Simulation summary

## CSiTa3 (space group Cmcm, orthorhombic)
DFT (r2SCAN) results
width of the hyperbolic range of photon energy: 0.00 eV
chroma C*: 4
lightness L*: 77
redness a*: 4
yellowness b*: 1
least plasma energy over polarisations: 3.23 eV